Calculated properties

1. rhombohedral Al4C3, +2.4% shear, axes [1-100] and [11-20]: mBJ calculated band gap 1.79 eV [measured: unstrained Al4C3 (R-3m): band gap = 2.0 eV (approximate value)]